crystal	case	method	remark	result
amorphous In-Ga-Zn oxide (In:Ga:Zn = 1:3:6)	O atom (bonded to 4 Zn; 2.98 Å from the defect) at an O vacancy holding one H (charge +1; as H on metal; the missing O was bonded to 1 In, 2 Ga and 1 Zn; nearest metals Ga at 1.8 Å, Zn at 1.9 Å, In at 2.6 Å, Ga at 2.9 Å and Ga at 3.3 Å)	LAK on r²SCAN geometries	such values missed their lab check; a learned potential made the glass; includes a lasting rearrangement of the glass	quadrupole coupling C_Q of ¹⁷O 1.50 MHz
low-density a-InGaZnO4 (ρ = 4.75 g/cm³)	O atom (neighbours Ga at 1.83 Å (which has 4 O), Zn at 1.86 Å (3 O), Ga at 1.92 Å (3 O); 2.27 Å from the defect) at an O vacancy (charge 0; the missing O was bonded to 1 In, 1 Ga and 1 Zn; nearest metals Ga at 1.5 Å, In at 1.9 Å, Zn at 2.2 Å, Ga at 3.3 Å and Ga at 3.4 Å)	r²SCAN	such values missed their lab check; a learned potential made the glass	quadrupole coupling C_Q of ¹⁷O 3.86 MHz; field-gradient asymmetry η 0.73
amorphous indium gallium zinc oxide with an atomic ratio of In:Ga:Zn = 4:2:3	O atom (bonded to 2 Ga and 2 Zn; 3.75 Å from the defect) at interstitial H (charge -1; as a hydroxyl; nearest metals In at 2.6 Å, In at 2.7 Å, In at 2.8 Å, In at 2.8 Å and Zn at 3.1 Å)	r²SCAN	such values missed their lab check; a learned potential made the glass; it may ionize in a larger cell; metals trap two of the electrons, and in HSE06 such forms are almost never as stable as charge +1; includes a lasting rearrangement of the glass	quadrupole coupling C_Q of ¹⁷O -2.43 MHz; field-gradient asymmetry η 0.45
non-crystalline Ga-Zn oxide of metal composition Ga:Zn = 1:2	O atom (bonded to 1 Ga and 2 Zn; to 2 Ga and 2 Zn without the defect; 2.83 Å from the defect) at interstitial H (charge -1; as a hydroxyl; nearest metals Zn at 2.3 Å, Zn at 2.4 Å, Ga at 2.6 Å, Ga at 2.6 Å and Ga at 2.9 Å)	LAK on r²SCAN geometries	such values missed their lab check; a learned potential made the glass; metals trap two of the electrons, and in HSE06 such forms are almost never as stable as charge +1	quadrupole coupling C_Q of ¹⁷O -3.53 MHz
amorphous indium gallium zinc oxide with an atomic ratio of In:Ga:Zn = 2:1:3	O atom (bonded to 2 In and 2 Zn at 2.01 to 2.30 Å), quenched structure 1, no defects	r²SCAN	such values missed their lab check; a learned potential made the glass	quadrupole coupling C_Q of ¹⁷O -1.89 MHz; field-gradient asymmetry η 0.48
amorphous indium gallium zinc oxide with an atomic ratio of In:Ga:Zn = 1:3:2	O atom (bonded to 2 Ga and 1 Zn; 3.86 Å from the defect) at an O vacancy holding one H (charge -1; as H on metal; the missing O was bonded to 1 In and 2 Ga; nearest metals Ga at 1.5 Å, Ga at 1.7 Å, In at 2.7 Å, Zn at 3.1 Å and In at 3.5 Å)	r²SCAN	such values missed their lab check; a learned potential made the glass; metals trap two of the electrons, and in HSE06 such forms are almost never as stable as charge +1	quadrupole coupling C_Q of ¹⁷O 5.11 MHz; field-gradient asymmetry η 0.49
non-crystalline In-Zn oxide of metal composition In:Zn = 1:1	O atom (bonded to 4 In at 2.11 to 2.32 Å), quenched structure 3, no defects	HSE06 on r²SCAN geometries	such values missed their lab check; a learned potential made the glass	quadrupole coupling C_Q of ¹⁷O -2.07 MHz
amorphous indium gallium zinc oxide with an atomic ratio of In:Ga:Zn = 10:1:1	O atom (bonded to 4 In; 3.92 Å from the defect) at interstitial H (charge -1; as a hydroxyl; nearest metals In at 2.4 Å, In at 2.5 Å, In at 2.6 Å, In at 2.7 Å and In at 2.9 Å)	HSE06 on r²SCAN geometries	such values missed their lab check; a learned potential made the glass; the structure isn't a minimum in HSE06; it may ionize in a larger cell; metals trap two of the electrons, and in HSE06 such forms are almost never as stable as charge +1; includes a lasting rearrangement of the glass	quadrupole coupling C_Q of ¹⁷O 1.21 MHz
amorphous indium gallium zinc oxide with an atomic ratio of In:Ga:Zn = 4:1:1	O atom (bonded to 2 In and 1 Ga at 1.90 to 2.13 Å), quenched structure 1, no defects	r²SCAN with semicore states	such values missed their lab check; a learned potential made the glass	quadrupole coupling C_Q of ¹⁷O 4.74 MHz
amorphous indium gallium zinc oxide with an atomic ratio of In:Ga:Zn = 2:1:1	O atom (bonded to 1 In and 2 Ga; 2.78 Å from the defect) at an O vacancy holding two H (charge 0; as two H on metals; the missing O was bonded to 1 In, 1 Ga and 2 Zn; nearest metals In at 1.9 Å, Ga at 2.0 Å, Zn at 2.1 Å, Zn at 2.2 Å and Zn at 3.6 Å)	LAK on r²SCAN geometries	such values missed their lab check; a learned potential made the glass	quadrupole coupling C_Q of ¹⁷O 4.62 MHz
non-crystalline In-Zn oxide of metal composition In:Zn = 5:1	O atom (bonded to 4 In at 2.08 to 2.50 Å), quenched structure 1, no defects	LAK on r²SCAN geometries	such values missed their lab check; a learned potential made the glass	quadrupole coupling C_Q of ¹⁷O 2.75 MHz
amorphous In2O3	O atom (bonded to 3 In at 1.99 to 2.11 Å), quenched structure 3, no defects	HSE06 on r²SCAN geometries	such values missed their lab check; a learned potential made the glass	quadrupole coupling C_Q of ¹⁷O 5.33 MHz
amorphous Ga2O3	O atom (bonded to 3 Ga; 2.65 Å from the defect) at interstitial H (charge -1; as H on metal; nearest metals Ga at 1.6 Å, Ga at 2.5 Å, Ga at 2.6 Å, Ga at 2.8 Å and Ga at 3.7 Å)	LAK on r²SCAN geometries	such values missed their lab check; a learned potential made the glass; usually not the lowest form at this charge; includes a lasting rearrangement of the glass	quadrupole coupling C_Q of ¹⁷O 5.77 MHz
non-crystalline In-Ga oxide of metal composition In:Ga = 1:2	O atom (bonded to 1 In and 2 Ga; to 2 In and 2 Ga without the defect; 3.77 Å from the defect) at an O vacancy holding two H (charge +2; as one H on metal and a hydroxyl; the missing O was bonded to 1 In and 2 Ga; nearest metals Ga at 1.8 Å, In at 2.1 Å, Ga at 2.2 Å, In at 3.3 Å and Ga at 3.6 Å)	LAK on r²SCAN geometries	such values missed their lab check; a learned potential made the glass; the structure isn't a minimum in HSE06	quadrupole coupling C_Q of ¹⁷O 4.14 MHz
amorphous indium gallium zinc oxide with an atomic ratio of In:Ga:Zn = 1:1:2	O atom (bonded to 2 Ga and 1 Zn; 3.27 Å from the defect) at an O vacancy (charge +2; the missing O was bonded to 2 Ga and 1 Zn; nearest metals Ga at 1.7 Å, Zn at 1.9 Å, Ga at 1.9 Å, Zn at 3.3 Å and In at 3.3 Å)	r²SCAN	such values missed their lab check; a learned potential made the glass; the structure isn't a minimum in HSE06; includes a lasting rearrangement of the glass	quadrupole coupling C_Q of ¹⁷O 5.60 MHz; field-gradient asymmetry η 0.21
amorphous indium gallium zinc oxide with an atomic ratio of In:Ga:Zn = 1:1:4	O atom (bonded to 2 In, 1 Ga and 1 Zn; 2.82 Å from the defect) at interstitial H (charge +1; as a hydroxyl; nearest metals Ga at 2.4 Å, Zn at 2.6 Å, In at 2.6 Å, Ga at 3.1 Å and Ga at 3.5 Å)	LAK on r²SCAN geometries	such values missed their lab check; a learned potential made the glass	quadrupole coupling C_Q of ¹⁷O 3.24 MHz
non-crystalline Ga-Zn oxide of metal composition Ga:Zn = 2:1	O atom (bonded to 1 Ga and 2 Zn at 1.81 to 1.94 Å), quenched structure 1, no defects	HSE06 on r²SCAN geometries	such values missed their lab check; a learned potential made the glass	quadrupole coupling C_Q of ¹⁷O 5.28 MHz
amorphous Ga-Zn oxide (Ga:Zn = 5:1)	O atom (bonded to 3 Ga; 3.68 Å from the defect) at interstitial H (charge -1; as a hydroxyl; nearest metals Ga at 2.4 Å, Ga at 2.6 Å, Ga at 2.6 Å, Ga at 2.8 Å and Zn at 2.8 Å)	HSE06 on r²SCAN geometries	such values missed their lab check; a learned potential made the glass; it may ionize in a larger cell; metals trap two of the electrons, and in HSE06 such forms are almost never as stable as charge +1; includes a lasting rearrangement of the glass	quadrupole coupling C_Q of ¹⁷O 6.25 MHz
non-crystalline In-Zn oxide of metal composition In:Zn = 1:3	O atom (bonded to 2 In and 2 Zn at 1.96 to 2.31 Å), quenched structure 1, no defects	r²SCAN with semicore states	such values missed their lab check; a learned potential made the glass	quadrupole coupling C_Q of ¹⁷O -1.49 MHz
amorphous In-Ga oxide (In:Ga = 1:5)	O atom (bonded to 3 Ga; 3.17 Å from the defect) at an O vacancy holding one H (charge +1; as H on metal; the missing O was bonded to 1 In and 3 Ga; nearest metals Ga at 2.0 Å, In at 2.3 Å, Ga at 2.4 Å, Ga at 2.9 Å and In at 3.6 Å)	r²SCAN	such values missed their lab check; a learned potential made the glass	quadrupole coupling C_Q of ¹⁷O 6.63 MHz; field-gradient asymmetry η 0.52
amorphous indium gallium zinc oxide with an atomic ratio of In:Ga:Zn = 3:1:2	O atom (bonded to 1 In and 2 Ga; 2.29 Å from the defect) at an O vacancy holding one H (charge -1; as H on metal; the missing O was bonded to 2 In, 1 Ga and 1 Zn; nearest metals Zn at 1.9 Å, Ga at 2.0 Å, In at 2.1 Å, In at 2.4 Å and Ga at 3.4 Å)	r²SCAN	such values missed their lab check; a learned potential made the glass; it may ionize in a larger cell; metals trap two of the electrons, and in HSE06 such forms are almost never as stable as charge +1	quadrupole coupling C_Q of ¹⁷O -4.58 MHz; field-gradient asymmetry η 0.82
amorphous indium gallium zinc oxide with an atomic ratio of In:Ga:Zn = 5:1:3	O atom (bonded to 3 In and 1 Zn; 3.53 Å from the defect) at an O vacancy (charge +2; the missing O was bonded to 3 In and 1 Zn; nearest metals Zn at 2.1 Å, In at 2.5 Å, In at 2.8 Å, In at 2.9 Å and Zn at 3.2 Å)	r²SCAN	such values missed their lab check; a learned potential made the glass; includes a lasting rearrangement of the glass	quadrupole coupling C_Q of ¹⁷O -3.16 MHz; field-gradient asymmetry η 0.55
amorphous In-Ga-Zn oxide (In:Ga:Zn = 1:2:1)	O atom (bonded to 1 In and 2 Ga; 3.49 Å from the defect) at interstitial H (charge +1; as a hydroxyl; nearest metals Zn at 2.4 Å, Zn at 2.5 Å, Zn at 2.7 Å, Ga at 3.1 Å and Ga at 3.1 Å)	r²SCAN	such values missed their lab check; a learned potential made the glass; the sign means little, as η is near 1	quadrupole coupling C_Q of ¹⁷O 3.12 MHz; field-gradient asymmetry η 0.98
amorphous In-Ga-Zn oxide (In:Ga:Zn = 2:1:2)	O atom (bonded to 3 In and 1 Zn; 2.59 Å from the defect) at interstitial H (charge +1; as a hydroxyl; nearest metals Zn at 2.4 Å, In at 2.5 Å, Ga at 2.5 Å, Ga at 2.5 Å and Zn at 2.6 Å)	LAK on r²SCAN geometries	such values missed their lab check; a learned potential made the glass; the sign means little, as η is near 1	quadrupole coupling C_Q of ¹⁷O -1.70 MHz
amorphous indium gallium zinc oxide with an atomic ratio of In:Ga:Zn = 5:1:6	O atom (bonded to 4 In at 2.06 to 2.44 Å), quenched structure 2, no defects	LAK on r²SCAN geometries	such values missed their lab check; a learned potential made the glass	quadrupole coupling C_Q of ¹⁷O -1.20 MHz
non-crystalline In-Zn oxide of metal composition In:Zn = 2:1	O atom (bonded to 3 In; 2.48 Å from the defect) at an O vacancy holding two H (charge +2; as one H on metal and a hydroxyl; the missing O was bonded to 2 In and 2 Zn; nearest metals In at 2.0 Å, Zn at 2.1 Å, In at 2.7 Å, Zn at 3.3 Å and Zn at 3.4 Å)	r²SCAN	such values missed their lab check; a learned potential made the glass	quadrupole coupling C_Q of ¹⁷O 4.52 MHz; field-gradient asymmetry η 0.24